NbZr₃N₄ (Pmmm, no. 47) by PET-MAD-S 1.6 (machine-learned potential) -> V/N 11.9 Å³/atom
MgZn2Se3 (Cm) by PET-MAD-S 1.6 (machine-learned potential) -> V/N 23.9 Å³/atom